1. Cr₃Fe₂Al₆ in Immm: r2SCAN (remark: doubtful: it includes the strain energy of another functional's geometry) mixing enthalpy with respect to Immm Fe₅Al₆ and Immm Cr₅Al₆ 1.293 meV per atom